Computed values

| Formula | Space group | Case | Method | Remark | Result |
|---|---|---|---|---|---|
| wurtzite BeO | P63mc | oxygen divacancy, charge 0, atom: O with 4 Be at 1.64 to 1.66 Å, 2.7 Å from the defect | DFT-r2SCAN | leaves out electrons in basins with no nucleus | net Bader charge on O in the ground state -1.75 e; change in O Bader charge relative to the perfect crystal -0.03 e |
| the gas-phase dissociative electron attachment e⁻ + RuCl3Br → RuCl2Br⁻ + Cl | - | - | r²SCAN-D4//ωB97X-D3(BJ) | not checked against measurements; a ground state's spin is unsure | thermodynamic threshold energy at 0 K -0.76 eV |